Formula & Symmetry & Case & Theory & Anisotropic Eliashberg T_c (r2SCAN, with any spin-orbit correction) [K] \\
\hline
YMgGa3 & I-4m2, #119 & spin-orbit: if heavy & anisotropic Eliashberg theory in r2SCAN & 3.9 \\